DFT results

hexagonal EuAuAs (P6_3/mmc), germanium-on-arsenic substitution, 1/8 substitution by PBEsol (remark: doubtful) => average DOS within approximately ±0.4 eV of the Fermi level 2.550 states/eV per atom
Au (Fm-3m), Nb substituting for Au, 1 in 27 by AM05 => average DOS within approximately ±0.4 eV of the Fermi level 0.496 states/eV per atom
monoclinic Y2NiGe6 (Pm), hafnium-on-yttrium substitution (10-fold site), 1/8 substitution by HSE06 => average DOS within approximately ±0.4 eV of the Fermi level 0.205 states/eV per atom
tetragonal YPt5As (P4/mmm), neutral platinum antisite on the arsenic site, 28 atoms per supercell by rev-vdW-DF2 => average DOS within approximately ±0.4 eV of the Fermi level 0.422 states/eV per atom
Hf3Zr2Se6Te4 (P3m1), Ta substituting for Zr (site 1 of 2), 1 in 6 by LDA => average DOS within approximately ±0.4 eV of the Fermi level 0.300 states/eV per atom
triclinic Sc3S4 (P-1), bromine-on-sulfur substitution (5-fold site), 1/16 substitution by HSE06 => average DOS within approximately ±0.4 eV of the Fermi level 0.287 states/eV per atom
tetragonal Ca2Pt7GaSi3 (I-4m2), lanthanum-on-calcium substitution, 1/4 substitution by HSE06 => average DOS within approximately ±0.4 eV of the Fermi level 0.260 states/eV per atom
rhombohedral Zr2PdAl3 (R-3m), tantalum-on-zirconium substitution, 1/8 substitution by MS-PBEl => average DOS within approximately ±0.4 eV of the Fermi level 0.808 states/eV per atom